When BaGaBi2 (P4/mmm) is calculated with r2SCAN+rVV10, the interband ε_2 at 3 eV is 6.8 and the interband ε_2 at 5 eV is 4.8.